First-principles data

La5In3 (C2/c), neutral La on the In site (next to 2 In and 8 La), 32-atom cell, La-rich by optPBE-vdW (remark: doubtful: it includes the strain energy of another functional's geometry) => defect formation enthalpy ΔHf 0.01 eV
TiPt6Ga (P4/mmm), neutral He at an interstitial site, 32-atom cell, from the pure elements by DFT-PBEsol => defect formation enthalpy ΔHf 4.14 eV
Pd2AuAgSn4 (P2/m), neutral vacant Pd site (next to 2 Ag and 6 Sn), 32-atom cell, from the pure elements by DFT-PBEsol => defect formation enthalpy ΔHf 1.43 eV
ordered Mg0.5Zn0.5Ga2O4 (R3m), neutral native O interstitial, 28-atom cell, from the pure elements by TM (remark: doubtful: it includes the strain energy of another functional's geometry) => defect formation enthalpy ΔHf 2.44 eV
Pb5Sn3S8 (Pmm2), neutral vacant S site (site 2 of 6), 32-atom cell, from the pure elements by PET-OMAD-S (machine-learned potential) => defect formation enthalpy ΔHf 1.99 eV
ZrMo2N3 (P63/mcm), neutral vacant N site, 36-atom cell, from the pure elements by MACE-MPA-0 (machine-learned potential) => defect formation enthalpy ΔHf 1.76 eV
ordered Zr1.5Ti1.5TaSi4 (Pm), neutral vacant Ti site (site 1 of 3), 32-atom cell, from the pure elements by r2SCAN+SOC (remark: doubtful: it includes the strain energy of another functional's geometry) => defect formation enthalpy ΔHf 2.58 eV
BaIr (P63/mmc), neutral Ir vacancy (site 2 of 2), 32-atom cell, Ir-rich by MACE-MPA-0 (machine-learned potential) => defect formation enthalpy ΔHf 0.95 eV
La2NbIr4Ge3 (P-4m2), neutral vacant La site, 30-atom cell, from the pure elements by r2SCAN+SOC (remark: doubtful: it includes the strain energy of another functional's geometry) => defect formation enthalpy ΔHf 4.55 eV
Mg14NbCu (P-6m2), neutral Mg vacancy (next to 10 Mg and 2 Nb), 48-atom cell, from the pure elements by DFT-HSE06 (remark: doubtful: it includes the strain energy of another functional's geometry) => defect formation enthalpy ΔHf 1.60 eV
ScCo4Al8 (I4/mmm), neutral vacant Co site, 26-atom cell, from the pure elements by SevenNet-l3i5 (machine-learned potential) => defect formation enthalpy ΔHf 1.96 eV
Ba3Sc2BiO9 (P-3m1), neutral C at an interstitial site, 30-atom cell, from the pure elements by WC (remark: doubtful: it includes the strain energy of another functional's geometry) => defect formation enthalpy ΔHf -2.04 eV
TaW2S4Se2 (Cm), neutral S vacancy (site 2 of 4), 27-atom cell, from the pure elements by HSE06+D3(BJ) (remark: doubtful: it includes the strain energy of another functional's geometry) => defect formation enthalpy ΔHf 4.00 eV
Sb2SnSe5 (P1), neutral vacant Sb site (site 1 of 2), 32-atom cell, from the pure elements by vdW-DF2 (remark: doubtful: it includes the strain energy of another functional's geometry) => defect formation enthalpy ΔHf 0.98 eV
ordered Hf0.4Zr0.6N (I4/mmm), neutral vacant N site (next to 1 Hf and 5 Zr), 50-atom cell, from the pure elements by DFT-HSE06 (remark: doubtful: it includes the strain energy of another functional's geometry) => defect formation enthalpy ΔHf 3.20 eV
Ba3ScZr2O9 (P-3m1), neutral Ba on the Zr site, 30-atom cell, from the pure elements by DFT-HSE06 (remark: doubtful: it includes the strain energy of another functional's geometry) => defect formation enthalpy ΔHf 6.37 eV